Task: estimate the DFT (r2SCAN) result for K2Br3 in R-3c (at 4 GPa).
Answer: calculated band gap 0.0 eV

Q: What does DFT-PBEsol give for rhombohedral MoNbSi2 in R-3m?
A: The calculated band gap is 0.0 eV.

Task: estimate the MACE-MPA-0 (machine-learned potential) result for CdTi4P4S in I4/mmm.
Answer: average volume per atom 19 A^3/atom

Q: What does rSCAN give for Fe3AsO7 in R3m (no spin) (remark: doubtful: it includes the strain energy of another functional's geometry)?
A: The total energy with respect to the ferromagnetically initialised solution is 1622 meV per Fe atom.

Task: estimate the SevenNet-l3i5 (machine-learned potential) result for Ge8S3Se2Te3 in C2/m (at 3 GPa).
Answer: average volume per atom 22 A^3/atom

Q: What does PET-OMAD-S (machine-learned potential) give for TaW in Cmmm?
A: The total-energy difference E − E_P2/m is -12.59 meV atom⁻¹.

Q: What does DFT-PBE give for hexagonal TaW2N3 in P-62c (biaxially strained by +2.4% in the (0001) plane, cell otherwise fixed)?
A: The mean density of states in a window of roughly ±0.4 eV centred on E_F is 0.498 states/eV per atom, the E(ε) − E(0) is 28.73 meV atom⁻¹ and the average in-plane stress (tensile positive) is 17.74 GPa.

Q: What does DFT-PBE give for In2Ga2AsSb3 in R3m?
A: The average volume per atom is 32 A^3/atom.